DFT results

formula	symmetry	case	functional	remark	result
amorphous ternary oxide containing indium and gallium in a mole ratio of 1 to 2	-	In atom (neighbours O at 2.11, 2.15, 2.20, 2.31 and 2.63 Å; H at 1.75 Å; nearest metal Ga at 3.10 Å; 1.75 Å from the defect) at interstitial H (charge -1; as H on metal; nearest metals In at 1.8 Å, In at 2.0 Å, Ga at 2.8 Å, In at 3.0 Å and In at 3.6 Å)	HSE06 on r2SCAN geometries	such values missed their lab check, which had only other elements; a learned potential made the glass; usually not the lowest form at this charge; includes a lasting rearrangement of the glass; the sign means little, as η is near 1	quadrupole coupling C_Q of ¹¹⁵In -384 MHz; field-gradient asymmetry η 0.95
reaction NH* → H* + N* on Mo/Si-terminated tetragonal MoSi2(110)	-	-	RPBE//rev-vdW-DF2	not checked against measurements	reaction energy (each species adsorbed separately) 0.23 eV
LuCuSn	P63mc	r2SCAN structure	PBEsol + Boltzmann transport with a constant relaxation time	the same calculation in r2SCAN missed its lab check on Hall coefficients for a constant mean free path; the mean Hall coefficient's sign depends on the scattering that is assumed; so anisotropic that a polycrystal's value can lie far from the mean	ordinary weak-field Hall coefficient at 295 K (negative if electron-like) (field along a) 8.85 ×10⁻¹⁰ m³/C; ordinary weak-field Hall coefficient at 295 K (negative if electron-like) (field along c) 18.3 ×10⁻¹⁰ m³/C; ordinary weak-field Hall coefficient at 295 K (negative if electron-like) (averaged over directions) 12.0 ×10⁻¹⁰ m³/C
bare amorphous InGaZnO4	-	surface Zn atom (bonded to 3 O, and to N of the adsorbate; 1.2 Å below the adsorbate-free surface's top heavy atom) beside reacted Ti(NMe2)4 (split into C6H18N3Ti (on O and Zn) and C2H6N (on Ga)), coverage 0.86 per nm²	PBEsol ΔSCF on r2SCAN+rVV10 geometries	its lab check passed, but had no case like this; one small patch, and a learned potential made the glass; its calibration, in a metal, may not carry over; other products may be lower	core-level Zn 2p3/2 binding energy (from the vacuum level of the adsorbate-free surface, calibrated to one measured line) 1027.33 eV